Crystal & Theory & Remark & Result \\
\hline
interstitial H in amorphous In-Y oxide (In:Y = 5:1) & DFT (r2SCAN) & a learned potential made the glass; not checked against measurements; leaves out levels buried in the valence band; some of its traps are shallow in r2SCAN, and may ionise in a larger cell & standard deviation over sites of the occupied Kohn-Sham defect level, charge -1, hydroxyl beside two trapped electrons 0.25 eV \\
an O vacancy in amorphous In-Ti oxide (In:Ti = 5:1) & DD-PBE0 & a learned potential made the glass; leaves out levels buried in the valence band; some of its traps are shallow in r2SCAN, and may ionise in a larger cell & standard deviation over sites of the occupied Kohn-Sham defect level, charge 0 0.41 eV \\